{"formula": "amorphous Al2O3 with 7.2 OH per nm²", "case": "reaction MoF6 → MoF5* + F* at a full inhibitor layer of ethanol (bound by EtOH + OH* → C2H5O* + H2O; 5.4 per nm²), 1.11 nm² cell", "xc": "optB88-vdW//r²SCAN+rVV10", "remark": "not checked against measurements; one patch of a glass that a learned potential made; the slab has a lower form", "inhibitor-induced shift in transition-state energy (inhibited minus uninhibited surface, each at its best site) [eV]": 0.92}
{"formula": "clean (111) surface of copper", "case": "reaction Ru(tmm)(CO)3 → Ru(tmm)(CO)2* + CO* (Ru(tmm)(CO)3 = tricarbonyl(trimethylenemethane)ruthenium) at a full inhibitor layer of pivalic acid (bound by tBuCOOH → C5H9O2* + ½ H2; 3.4 per nm²), less one molecule per cell,, 1.48 nm² cell", "xc": "rev-vdW-DF2//r²SCAN+rVV10", "remark": "not checked against measurements; an unconfirmed saddle; the inhibitors move aside, over an unknown barrier", "inhibitor-induced shift in transition-state energy (inhibited minus uninhibited surface, each at its best site) [eV]": 0.15}